DFT results

Calculations on NbCo3NiAg (space group R3m) (at 2 GPa) with PBEsol yield a volume of 12.1 Å³/atom. Calculations on TaPd5Zn4 (space group P4/mmm) with MACE-MPA-0 (machine-learned potential) yield a bulk modulus of 144 GPa. With rMS-RPBEl, we obtain for VPb2 (space group P6_222) (remark: not the ground state) a magnetic moment of 1.04 μB/atom. Calculations on C4H5N3Te (space group P-1) with GLLB-SC yield a hole mass (harmonic mean over directions) of 2.574 m_e. Calculations on In4P3Bi (space group I-42m) with PET-OMAD-S (machine-learned potential) yield a shear modulus (Hill average) of 25.05 GPa, a Young's modulus (Hill average) of 64.93 GPa, an elastic constant C11 of 74.41 GPa, an elastic constant C12 of 42.67 GPa, an elastic constant C13 of 42.11 GPa and an elastic constant C33 of 74.59 GPa. With DSH, we obtain for NaAlSiS4 (space group I-4) a calculated band gap of 6.05 eV. With PET-OMAD-S (machine-learned potential), we obtain for strontium hafnium oxide (space group Cmcm) (+2% uniaxial strain along [100], other dimensions held) an energy relative to the unstrained cell of 2.756 meV/atom and a uniaxial stress, positive in tension of 2.096 GPa. Calculations on Al2SbAs (space group P-6m2) with PBEsol yield a density of states within about 0.4 eV of the Fermi level of 0.336 states/eV per atom. Calculations on C10H4Br2N4S4 (space group P2_1/c) (at 2 GPa) with r2SCAN+D3(BJ) yield a hole mass (harmonic mean over directions) of 1.057 m_e. With LDA, we obtain for C6H8B2O4 (space group P-1) (remark: doubtful) a hole mass (harmonic mean over directions) of 1.769 m_e. With SevenNet-l3i5 (machine-learned potential), we obtain for IrNiAg3Pt2 (space group Cm) a formation energy of 0.22 eV/atom. With rev-vdW-DF2, we obtain for GaBN2 (space group Aem2) (remark: doubtful) a hole mass (harmonic mean over directions) of 1.275 m_e. Calculations on FePtPd2 (space group P3m1) with EAM (force field) yield a lowest optical phonon at the zone centre (negative if imaginary) of 53.96 cm⁻¹. Calculations on MnIrO4 (space group P2/m) (+1% biaxial strain in the (100) plane) with LDA yield a density of states within about 0.2 eV of the Fermi level of 0.489 states/eV per atom, a spin polarisation near the Fermi level of 30.60 % and a largest spin moment on one atom of 2.709 μB. Calculations on CN (space group Pnnm) (at 16 GPa) with PET-OMAD-S+D3(BJ) (machine-learned potential) yield a volume of 5.8 Å³/atom. With MS-B86bl, we obtain for Pt2Ni3Pb4 (space group P3m1) (-2.25% biaxial strain in the (0001) plane) a density of states within about 0.2 eV of the Fermi level of 0.513 states/eV per atom.